Computed values

HISS run on trigonal TiNb2Ba3O9 (No. 164) finished: density of states within about 0.4 eV of the Fermi level = 0.197 states/eV per atom
r²SCAN run on cubic InCoFeTi (No. 216) finished: volume = 13.6 Å³/atom